tetragonal (P42/nmc) ZrO₂ with Ce on 12.5% of the cation sites, the dopants occupying adjacent cation planes in turn, normal to the b axis of the polar phase, stress-free, Zr28Ce4O64 cell by r2SCAN (remark: not checked against measurements) → mean optical permittivity 5.32
ZrO₂:Sr (Pca2₁, 6.25% cation-site substitution, 3.12% of O sites vacant for charge balance), stress-free, one quasi-random Zr30Sr2O62 cell by PBEsol (remark: not checked against measurements) → mean optical permittivity 5.36
monoclinic (P21/c) Hf0.5Zr0.5O2 with Se on 3.12% of the anion sites, stress-free, one quasi-random Hf16Zr16O62Se2 cell by PBEsol (remark: not checked against measurements) → mean optical permittivity 5.54
ZrO₂:In (Pca2₁, 6.25% cation-site substitution, 1.56% of O sites vacant for charge balance), stress-free, one quasi-random Zr30In2O63 cell by r²SCAN+rVV10 (remark: not checked against measurements) → mean optical permittivity 5.00
N-doped m-HfO₂ (P21/c), 6.25% of anion sites substituted, with 3.12% compensating O vacancies, stress-free, Hf32O58N4 cell by HSE06 (remark: not checked against measurements) → mean optical permittivity 4.38
P21/c Hf₀.₅Zr₀.₅O₂ with 6.25% of the cations replaced by Ti, stress-free, one quasi-random Hf15Zr15Ti2O64 cell by r²SCAN+rVV10 (remark: not checked against measurements) → mean optical permittivity 4.85
monoclinic (P21/c) Hf₀.₅Zr₀.₅O₂ with Y on 3.12% and Gd on 3.12% of cation sites and compensating vacancies on 1.56% of O sites, stress-free, one quasi-random Hf15Zr15YGdO63 cell by r²SCAN+rVV10 (remark: not checked against measurements) → mean optical permittivity 4.65
monoclinic (P21/c) HfO2 with Y on 12.5% of the cation sites and compensating vacancies on 3.12% of the O sites, with the dopants filling adjacent cation planes in turn, normal to the polar phase's a axis, stress-free, Hf28Y4O62 cell by PBEsol (remark: not checked against measurements) → mean optical permittivity 4.80
polar o-ZrO₂ co-doped on the cation sublattice with Y (3.12%) and Nb (3.12%), stress-free, one quasi-random Zr30YNbO64 cell by r²SCAN+rVV10 (remark: not checked against measurements) → mean optical permittivity 5.08
tetragonal (P42/nmc) ZrO2 with Gd on 12.5% of the cation sites and compensating vacancies on 3.12% of the O sites, clamped to the polar phase's (111) plane at -2% biaxial strain, in its own lowest orientation, one quasi-random Zr28Gd4O62 cell by PBEsol (remark: not checked against measurements; the tetragonal cell is distorted, and is tetragonal only on average) → mean optical permittivity 5.42
monoclinic (P21/c) Hf0.5Zr0.5O2 with Al on 6.25% of the cation sites, Ge on 3.12% of the cation sites and compensating vacancies on 1.56% of the O sites, stress-free, one quasi-random Zr15Hf14Al2GeO63 cell by r²SCAN+rVV10 (remark: not checked against measurements) → mean optical permittivity 4.61
monoclinic (P21/c) HfO2 with Ce on 12.5% of the cation sites, with the dopants clustered on neighbouring sites, stress-free, Hf28Ce4O64 cell by HSE06 (remark: not checked against measurements) → mean optical permittivity 4.40
monoclinic (P21/c) HfO₂ with Gd on 6.25% and Si on 3.12% of cation sites and compensating vacancies on 1.56% of O sites, stress-free, one quasi-random Hf29Gd2SiO63 cell by PBEsol (remark: not checked against measurements) → mean optical permittivity 4.83
orthorhombic Pca2_1 HfO₂ with Al and Ce on 6.25% and 3.12% of the cation sites and compensating V_O on 1.56% of the O sites, stress-free, one quasi-random Hf29Al2CeO63 cell by r2SCAN (remark: not checked against measurements) → mean optical permittivity 4.71
Zn-doped m-ZrO₂ (P21/c), 6.25 cat% Zn, with 3.12% compensating O vacancies, stress-free, one quasi-random Zr30Zn2O62 cell by HSE06 (remark: not checked against measurements) → mean optical permittivity 4.42
Al-doped m-ZrO₂ (P21/c), 18.8 cat% Al, with 4.69% compensating O vacancies, stress-free, one quasi-random Zr26Al6O61 cell by HSE06 (remark: not checked against measurements) → mean optical permittivity 4.23